Simulation summary

HSE06 gives interstitial H near the a-SiO2/a-InGaZnO4 interface (model 2) (0.8 Å into the amorphous InGaZnO4 from interface 2, bonded to 1 O at charge +1, bonded to 1 Ga + 1 In at charge -1) (remark: one site in one model; shallow levels aren't counted) a stable defect charge from VBM to CBM of amorphous InGaZnO4 of 1 e.